First-principles data

[r²SCAN+rVV10] ordered Cs0.25Rb0.75ScS2 [R3m] (remark: doubtful): orientationally averaged effective hole mass (harmonic average) = 0.582 m₀
[r²SCAN-L] CdAl4As4Se [R3m]: orientationally averaged effective hole mass (harmonic average) = 0.310 m₀
[vdW-DF3-opt1] Sc2Sb2Se3Te3 [Cm]: orientationally averaged effective hole mass (harmonic average) = 0.242 m₀
[r2SCAN] SrSiO3 [Pna21] (remark: doubtful): orientationally averaged effective hole mass (harmonic average) = 6.009 m₀
[PBEsol] Cu3InP2O8 [C2/m] (remark: doubtful): orientationally averaged effective hole mass (harmonic average) = 6.980 m₀
[PBEsol] HgMg2S2Se [Cm]: orientationally averaged effective hole mass (harmonic average) = 0.262 m₀, Hill-averaged shear modulus GH = 15.39 GPa, Young's modulus E in the Hill approximation = 42.18 GPa, Hill-averaged Poisson ratio = 0.370, aggregate compressional wave velocity VP = 4.114 km/s, S-wave velocity of the polycrystalline material = 1.868 km/s
[mBJ] Al2ZrO5 [Cmcm]: orientationally averaged effective hole mass (harmonic average) = 1.450 m₀
[r²SCAN+D3(BJ)] In3GaSe4 [Pm], sheet, 1 layer (remark: doubtful): orientationally averaged effective hole mass (harmonic average) = 5.512 m₀
[HSE06] Li2TlI3 [P-4m2] (remark: doubtful): orientationally averaged effective hole mass (harmonic average) = 0.900 m₀
[AM05] Sc2TaNbO8 [Immm]: orientationally averaged effective hole mass (harmonic average) = 1.986 m₀
[mBJ] Li2LaSbO4 [Imma]: orientationally averaged effective hole mass (harmonic average) = 0.240 m₀
[r2SCAN] BeHg2ZnSeTe3 [Pm] (remark: doubtful): orientationally averaged effective hole mass (harmonic average) = 0.194 m₀
[LDA] ordered GaSe0.5S0.5 [Pm], two-dimensional structure, 1 layer: orientationally averaged effective hole mass (harmonic average) = 3.008 m₀
[HSE06] CsCaI3 [R-3c] (remark: doubtful): orientationally averaged effective hole mass (harmonic average) = 1.509 m₀
[LDA] Ba4Bi2S [I4/mmm]: orientationally averaged effective hole mass (harmonic average) = 0.415 m₀
[r²SCAN+SOC] Ba2GeNAs [P21/m] (remark: doubtful: the gap is so narrow that the bands may be inverted): orientationally averaged effective hole mass (harmonic average) = 0.966 m₀
[r2SCAN] CsKS [P4/nmm]: orientationally averaged effective hole mass (harmonic average) = 1.851 m₀
[r²SCAN+D3(BJ)+SOC] Ga2BAs2Sb [Imm2]: orientationally averaged effective hole mass (harmonic average) = 0.132 m₀
[HSE06] PbCdSn2Te4 [C2/m] (remark: doubtful: the gap is so narrow that the bands may be inverted): orientationally averaged effective hole mass (harmonic average) = 0.161 m₀
[r²SCAN+rVV10] BaOsCoO6 [P312] (remark: doubtful): orientationally averaged effective hole mass (harmonic average) = 1.970 m₀
[r2SCAN] ordered AgInSe0.75S1.25 [P1]: orientationally averaged effective hole mass (harmonic average) = 0.339 m₀, formation energy referenced to the Pna21 phases of AgInS2 and AgInSe2 = 3.090 meV atom⁻¹
[r2SCAN] Ga2Se3 [C2/m], two-dimensional structure, 1 layer: orientationally averaged effective hole mass (harmonic average) = 0.384 m₀
[r2SCAN] YAl3N4 [Pm-3m]: orientationally averaged effective hole mass (harmonic average) = 0.438 m₀
[r2SCAN] In6PAs5 [Cm] (remark: doubtful: the gap is so narrow that the bands may be inverted): orientationally averaged effective hole mass (harmonic average) = 0.046 m₀